DFT results

Formula	System	Method	Remark	Result
amorphous In-Ga-Zn oxide (In:Ga:Zn = 1:4:1)	O atom (bonded to 2 In and 2 Ga; 3.52 Å from the defect) at interstitial H (charge +1; as a hydroxyl; nearest metals Ga at 2.4 Å, Ga at 2.5 Å, Ga at 2.6 Å, Ga at 2.6 Å and In at 2.7 Å)	HSE06 on r²SCAN geometries	such values missed their lab check; a learned potential made the glass	¹⁷O C_Q 2.27 MHz
corundum (alumina)	Al-site C neighboring Al-site C (CAl–CAl), charge +2, Ci symmetry, local vibrational mode: the 3rd highest of 6, shared by the defect's C and C	r2SCAN	-	mode kinetic energy fraction on one of the two defect C atoms 0.38; mode kinetic energy fraction on the second of the defect's two C atoms 0.37; KE(O)/KE(mode) for O at 1.31 Å from defect C (higher ratio of 2 such atoms) 0.06; fraction of the mode's kinetic energy on an O atom 1.31 Å from the defect's C (smaller fraction of 2 such atoms) 0.06; KE(O)/KE(mode) for O at 1.32 Å from defect C (higher ratio of 2 such atoms) 0.04; fraction of the mode's kinetic energy on an O atom 1.32 Å from the defect's C (smaller fraction of 2 such atoms) 0.04
cubic diamond (carbon)	C vacancy neighboring H at an interstitial site (V_C–H_i), charge -2, spin 1/2, about Cs symmetry, nucleus: C with 4 C at 1.54 to 1.56 Å, 2.45 Å from the atom with the most spin, mean of 2 alike	PBEsol on HSE06 geometries	-	isotropic ¹³C hyperfine coupling constant 23.9 MHz; dipolar part of the ¹³C hyperfine interaction, (A∥ − A_iso)/2 2.98 MHz; local spin population from Voronoi analysis 0.025 electrons
N vacancy near the interface of Si3N4 on polar Al0.25Ga0.75N surfaces	1.4 Å into amorphous Si3N4 from interface 2 (N face, (000-1), of Al0.25Ga0.75N), site bonded to 3 Si, EF at the Al0.25Ga0.75N VBM, relative to N2 molecules	HSE06	one site in one model; not converged with the cell's size; not checked against measurements	ΔHf (q = -1) 5.72 eV
Si-Si oxidation by H2O2(aq) at Si(OH)2-Si (edge of H-passivated Si10 cage, Si(100) cluster model)	3 additional explicit water molecules, 1 M etchant, stepwise oxidation	ωB97M-V/SMD//B3LYP-D4	this method missed its lab check	free energy of the pre-reaction complex with respect to the isolated reactants at 25 °C 21.5 kJ/mol; free energy of the adduct intermediate relative to the isolated reactants at 25 °C 70.8 kJ/mol; ΔG‡ of TS2 measured from the separated reactants at 25 °C (Si–O formation with Si–Si and O–O scission and 2 H transfers) 82.2 kJ/mol; Gibbs energy ΔG of the post-reactive complex relative to the reactants at infinite separation (25 °C) -500.9 kJ/mol
MoOCl4 + SiH4 → MoO(SiH3)Cl3 + HCl (silylation, gas phase)	-	transition-state theory with Eckart tunneling on ωB97M-V//ωB97X-D3(BJ) (ωB97X-V for some structures)	not checked against measurements	high-pressure-limit log₁₀(reaction efficiency per collision) at 100 °C -20.5; high-pressure-limit log₁₀(reaction efficiency per collision) at 200 °C -17.0; high-pressure-limit log₁₀(reaction efficiency per collision) at 300 °C -14.6; high-pressure-limit log₁₀(reaction efficiency per collision) at 400 °C -12.9
Hf in place of one Ti atom 1.3 Å below the Al-terminated γ-TiAl(110) surface	indices of the four-atom cell	r²SCAN+rVV10 on rescaled rev-vdW-DF2 geometries	the same calculation in rev-vdW-DF2 missed its lab check on pure metals; the slab may have a lower magnetic state	E_f(Hf_Ti) with respect to solid Hf and Ti 0.15 eV; solute segregation energy (zero at the corresponding site 4.2 Å deep, negative where this site is more stable) -0.10 eV
adsorbate-free Si(100) with buckled Si-Si dimers in a p(2×2) arrangement	C atom (bonded to 2 C and O) of intact adsorbed hexafluoroacetylacetone (enol), surface coverage 0.85 nm⁻²	r²SCAN ΔSCF on r²SCAN+rVV10 geometries	not checked against measurements	initial-state part of the C 1s shift (relative to C bonded to O and 2 C in gaseous Hhfac, 1.23, 1.43 and 1.54 Å from its heavy neighbours) -0.73 eV
bimolecular gas-phase exchange Nb(CH3O)5 + Si2H6 → NbH(CH3O)4 + CH3OSiH2SiH3	-	ωB97M-V//ωB97X-D3(BJ)	not checked against measurements; the saddle lies below the separated products	Δ‡H at 298 K (singlet PES, referenced to separated reactants) 23.4 kJ/mol
bare TiN(100)	MoOF4 adsorbed on a full inhibitor layer of aniline (bound by aniline → C6H6N* + ½ H2; 4.5 per nm²), less one molecule per cell,, 1.78 nm² cell	transition-state theory on optB88-vdW//r²SCAN+rVV10	not checked against measurements; with estimated vibrations	Arrhenius E_des for intact molecular desorption at 400 °C 3.11 eV; log10 of the molecular desorption rate constant in s⁻¹ at 250 °C -11.6; log10 of the molecular desorption rate constant in s⁻¹ at 400 °C -4.9; log10 of the molecular desorption rate constant in s⁻¹ at 550 °C -0.7
Ge in place of Ga with additional H near the interface of amorphous SiO2 atop amorphous InGaZnO4 in model 2	4.1 Å from interface 1 on the amorphous InGaZnO4 side	HISS	one site in one model; shallow levels aren't counted	stable charge state q for any EF in the a-InGaZnO4 gap 2 e
the reaction CH3CHCH* → CH2CHCH* + H* on Ni-terminated δ-Ni2Si(100) (axes b < a < c)	-	optB88-vdW//rev-vdW-DF2	the same calculation in rev-vdW-DF2 missed its lab check	activation barrier relative to the adsorbed reactant 0.94 eV